Simulation summary

Ru3Pt (Imm2) was studied in revTPSS, where its density of states within about 0.2 eV of the Fermi level equals 1.058 states/eV per atom and its mean Fermi velocity equals 3.956 10⁵ m/s.
Within PBEsol, 1T-TaSe2 (P-3m1) (+2% biaxial strain in the (0001) plane, other dimensions held) is found to have a density of states within about 0.2 eV of the Fermi level of 0.565 states/eV per atom and a mean Fermi velocity of 4.839 10⁵ m/s.
Ni3Co3Cu2 (R-3m) was studied in PBE, where its density of states within about 0.2 eV of the Fermi level equals 1.330 states/eV per atom, its spin polarisation near the Fermi level equals -76.03 % and its largest spin moment on one atom equals 1.850 μB.
Within PBE, ordered Hf0.25Ti0.75Si0.5Ge0.5 (Pm) (uniaxial [100] strain of -2.4%) is found to have a density of states within about 0.2 eV of the Fermi level of 0.291 states/eV per atom, an energy relative to the unstrained cell of 7.183 meV/atom and a uniaxial stress, positive in tension of -5.940 GPa.